Simulation summary

With B2GP-PLYP-D3(BJ)//ωB97X-D3(BJ), we obtain for gaseous Sc(NCO)3 (name: tris(isocyanato)scandium) (remark: not checked against measurements) a vertical ionization energy of 10.58 eV, an adiabatic ionization energy of 10.43 eV, a vertical electron affinity of 1.54 eV, an adiabatic electron affinity of 1.86 eV and an anion vertical detachment energy of 2.28 eV. Calculations on gaseous SiCl2(NCMe) (name: (acetonitrile)dichlorosilicon) with ωB97M-V//ωB97X-D3(BJ) (remark: not checked against measurements) yield a vertical ionization energy of 8.29 eV, an adiabatic ionization energy of 7.49 eV, an adiabatic electron affinity (the anion is in loosely held pieces) of 1.18 eV and an anion vertical detachment energy (the anion is in loosely held pieces) of 1.80 eV. Calculations on gaseous TeMe(SMe) (name: (methanethiolato)(methyl)tellurium) with PBE0-D3(BJ)//ωB97X-D3(BJ) (remark: not checked against measurements) yield a vertical ionization energy of 8.05 eV, an adiabatic ionization energy of 7.54 eV, an adiabatic electron affinity of 0.61 eV and an anion vertical detachment energy of 1.54 eV. With ωB97M-V//ωB97X-D3(BJ), we obtain for gaseous Mo(CO)(PMe3) (name: carbonyl(trimethylphosphine)molybdenum) (remark: not checked against measurements) a vertical ionization energy of 5.90 eV and an adiabatic ionization energy of 5.29 eV. Calculations on gaseous FeH(CO)3 (name: tricarbonylhydridoiron) with ωB97M-V//ωB97X-D3(BJ) (remark: not checked against measurements) yield a vertical ionization energy of 7.92 eV and a vertical electron affinity of 0.96 eV. With CCSD(T)//ωB97X-D3(BJ), we obtain for gaseous Si(allyl)H3 (name: (allyl)silane) (remark: not checked against measurements) a vertical ionization energy of 9.60 eV and an adiabatic ionization energy of 8.96 eV. With PBE0-D3(BJ)//ωB97X-D3(BJ), we obtain for gaseous InF3(NCMe) (name: (acetonitrile)trifluoroindium) (remark: not checked against measurements) a vertical ionization energy of 11.97 eV, an adiabatic ionization energy of 11.11 eV, a vertical electron affinity of 0.33 eV, an adiabatic electron affinity (the anion is in loosely held pieces) of 1.99 eV and an anion vertical detachment energy (the anion is in loosely held pieces) of 4.25 eV. With ωB97M-V//ωB97X-D3(BJ), we obtain for gaseous NiCp(allyl) (name: (allyl)(cyclopentadienyl)nickel) (remark: not checked against measurements; the double hybrid and the other functionals disagree) a vertical ionization energy of 6.94 eV and an anion vertical detachment energy of 1.12 eV. With r²SCAN-D4//ωB97X-D3(BJ), we obtain for gaseous CuF (name: copper monofluoride) (remark: the double hybrid and the other functionals disagree) a vertical ionization energy of 10.37 eV. With PBE0-D3(BJ)//ωB97X-D3(BJ), we obtain for gaseous Zr(OtBu) (name: (tert-butoxo)zirconium) (remark: not checked against measurements) a vertical ionization energy of 5.65 eV, an adiabatic ionization energy of 5.58 eV, a vertical electron affinity of 0.41 eV, an adiabatic electron affinity of 0.52 eV and an anion vertical detachment energy of 0.64 eV. With CCSD(T)//ωB97X-D3(BJ), we obtain for gaseous Si(OH)2(OEt) (name: ethoxodihydroxosilicon) (remark: not checked against measurements) a vertical ionization energy of 7.89 eV, an adiabatic ionization energy of 6.35 eV, a vertical electron affinity of 0.66 eV, an adiabatic electron affinity of 1.40 eV and an anion vertical detachment energy of 2.40 eV. With B2GP-PLYP-D3(BJ)//ωB97X-D3(BJ), we obtain for gaseous CHClBr2 (name: dibromochloromethane) a vertical ionization energy of 10.46 eV. Calculations on gaseous InH2(OH) (name: dihydrido(hydroxo)indium) with PBE0-D3(BJ)//ωB97X-D3(BJ) (remark: not checked against measurements) yield a vertical ionization energy of 10.48 eV, an adiabatic ionization energy of 9.66 eV, an adiabatic electron affinity of 0.61 eV and an anion vertical detachment energy of 1.39 eV. Calculations on gaseous CH2=C=O (name: ketene) with r²SCAN-D4//ωB97X-D3(BJ) (remark: this method's mean absolute error is over its lab check's limit) yield a vertical ionization energy of 9.61 eV. Calculations on gaseous V(OiPr)2 (name: diisopropoxovanadium) with r²SCAN-D4//ωB97X-D3(BJ) (remark: not checked against measurements) yield a vertical ionization energy of 7.07 eV, an adiabatic ionization energy of 6.92 eV, a vertical electron affinity of 0.12 eV, an adiabatic electron affinity of 0.15 eV and an anion vertical detachment energy of 0.17 eV. Calculations on gaseous Si2F6 (name: hexafluorodisilane) with PBE0-D3(BJ)//ωB97X-D3(BJ) yield a vertical ionization energy of 12.77 eV and an adiabatic ionization energy of 11.36 eV. Calculations on gaseous TaCl3I (name: trichloroiodotantalum) with PBE0-D3(BJ)//ωB97X-D3(BJ) (remark: not checked against measurements) yield a vertical ionization energy of 7.30 eV, an adiabatic ionization energy of 6.98 eV and an adiabatic electron affinity of 1.98 eV. With ωB97M-V//ωB97X-D3(BJ), we obtain for gaseous AlMe2Cl (name: chlorodimethylaluminium (DMAC)) a vertical ionization energy of 10.16 eV and an adiabatic ionization energy of 9.51 eV. With PBE0-D3(BJ)//ωB97X-D3(BJ), we obtain for gaseous MoI2 (name: molybdenum diiodide) (remark: not checked against measurements) a vertical ionization energy of 8.13 eV, an adiabatic ionization energy of 8.12 eV and an adiabatic electron affinity of 2.86 eV. Calculations on gaseous Ni(CO) (name: carbonylnickel) with B2GP-PLYP-D3(BJ)//ωB97X-D3(BJ) (remark: not checked against measurements; the double hybrid and the other functionals disagree) yield a vertical ionization energy of 8.94 eV. With B2GP-PLYP-D3(BJ)//ωB97X-D3(BJ), we obtain for gaseous PhEt (name: ethylbenzene) a vertical ionization energy of 8.86 eV and an adiabatic ionization energy of 8.67 eV. Calculations on gaseous Pb(OH)3 (name: trihydroxolead) with PBE0-D3(BJ)//ωB97X-D3(BJ) (remark: not checked against measurements) yield a vertical ionization energy of 9.56 eV, an adiabatic ionization energy of 8.73 eV, a vertical electron affinity of 2.84 eV, an adiabatic electron affinity of 3.50 eV and an anion vertical detachment energy of 3.86 eV. With PBE0-D3(BJ)//ωB97X-D3(BJ), we obtain for gaseous LuMe2 (name: dimethyllutetium) (remark: not checked against measurements) a vertical ionization energy of 6.05 eV, an adiabatic ionization energy of 5.96 eV, a vertical electron affinity of 0.82 eV, an adiabatic electron affinity of 0.87 eV and an anion vertical detachment energy of 0.88 eV. Calculations on gaseous ZnMe(OCH2CF3) (name: methyl(2,2,2-trifluoroethoxo)zinc) with B2GP-PLYP-D3(BJ)//ωB97X-D3(BJ) (remark: not checked against measurements) yield a vertical ionization energy of 10.23 eV, an adiabatic ionization energy of 9.74 eV, an adiabatic electron affinity of 0.13 eV and an anion vertical detachment energy of 1.19 eV. With r²SCAN-D4//ωB97X-D3(BJ), we obtain for gaseous P(OH)2 (name: dihydroxophosphorus) (remark: not checked against measurements) a vertical ionization energy of 7.68 eV and an adiabatic ionization energy of 7.26 eV. Calculations on gaseous CrO2Me2 (name: dimethyldioxochromium) with PBE0-D3(BJ)//ωB97X-D3(BJ) (remark: not checked against measurements; the double hybrid and the other functionals disagree) yield a vertical ionization energy of 10.92 eV, an adiabatic ionization energy (the cation is rearranged) of 8.03 eV and an anion vertical detachment energy of 3.05 eV. With B2GP-PLYP-D3(BJ)//ωB97X-D3(BJ), we obtain for gaseous SnClBr (name: bromochlorotin) (remark: not checked against measurements) a vertical ionization energy of 9.90 eV, an adiabatic ionization energy of 9.71 eV, a vertical electron affinity of 1.38 eV, an adiabatic electron affinity of 1.62 eV and an anion vertical detachment energy of 1.74 eV. With B2GP-PLYP-D3(BJ)//ωB97X-D3(BJ), we obtain for gaseous Se(OMe) (name: methoxoselenium) (remark: not checked against measurements) a vertical ionization energy of 8.82 eV, an adiabatic ionization energy of 8.65 eV, a vertical electron affinity of 1.56 eV, an adiabatic electron affinity of 1.77 eV and an anion vertical detachment energy of 1.89 eV. With CCSD(T)//ωB97X-D3(BJ), we obtain for gaseous Rh(PH3) (name: (phosphine)rhodium) (remark: not checked against measurements) a vertical ionization energy of 7.10 eV, an adiabatic ionization energy of 6.93 eV and a vertical electron affinity of 0.35 eV. Calculations on gaseous Ta(NMe2)2 (name: bis(dimethylamido)tantalum) with ωB97M-V//ωB97X-D3(BJ) (remark: not checked against measurements) yield a vertical ionization energy of 5.95 eV, an adiabatic electron affinity of 0.10 eV and an anion vertical detachment energy of 0.31 eV. With r²SCAN-D4//ωB97X-D3(BJ), we obtain for gaseous BEtCl2 (name: dichloro(ethyl)borane) (remark: this method's mean absolute error is over its lab check's limit) a vertical ionization energy of 10.63 eV. Calculations on gaseous AsMe2(NCO) (name: (isocyanato)dimethylarsine) with PBE0-D3(BJ)//ωB97X-D3(BJ) (remark: not checked against measurements) yield a vertical ionization energy of 9.01 eV, an adiabatic ionization energy of 8.47 eV, an adiabatic electron affinity (the anion is in loosely held pieces) of 0.35 eV and an anion vertical detachment energy (the anion is in loosely held pieces) of 2.78 eV.